Simulation summary

Crystal & Symmetry & Case & Functional & Remark & Change in relaxed work of separation per P atom (bulk-to-surface segregation energy, negative if embrittling) [eV] & Relative shift of the relaxed separation work from the pure-crystal value [%] \\
\hline
cubic Rh & Fm$\bar{3}$m, no. 225 & brittle cleavage along a (111) sheet of P solutes occupying Rh lattice sites, P areal density 4.0 nm⁻², i.e. 1 per 4 in-plane primitive cells, uncharged cell, interlayer spacing 2.19 Å at the cut & RPBE on rescaled r2SCAN geometries & the same calculation in r2SCAN missed its lab check & -1.21 & -20.7 \\